Crystal, Symmetry, Case, Theory, Ionization energy [eV]
PbSnSTe, R3m, "(11-20) surface, 6.5 Å film", HSE06 hybrid DFT, 4.58